DFT results

We ran DFT-PBEsol on LiPd$_{2}$Tl [I4/mmm, No. 139] (at the r2SCAN equilibrium geometry) and found that its areal ballistic conductance for transport normal to the (001) plane is 0.839 ×10¹⁵ S/m², its areal ballistic conductance for transport normal to the (100) plane is 0.457 ×10¹⁵ S/m², its areal ballistic conductance for transport normal to the (110) plane is 0.522 ×10¹⁵ S/m², its areal ballistic conductance for transport normal to the (101) plane is 0.578 ×10¹⁵ S/m² and its areal ballistic conductance for transport normal to the (111) plane is 0.551 ×10¹⁵ S/m². When L10 PdZn is calculated with DFT-HSE06 (remark: not checked against measurements), the areal ballistic conductance for transport normal to the (001) plane is 0.919 ×10¹⁵ S/m², the areal ballistic conductance for transport normal to the (100) plane is 0.613 ×10¹⁵ S/m², the areal ballistic conductance for transport normal to the (110) plane is 0.521 ×10¹⁵ S/m², the areal ballistic conductance for transport normal to the (101) plane is 0.693 ×10¹⁵ S/m², the areal ballistic conductance for transport normal to the (111) plane is 0.655 ×10¹⁵ S/m² and the average Sharvin conductance per unit area over all plane orientations is 0.677 ×10¹⁵ S/m².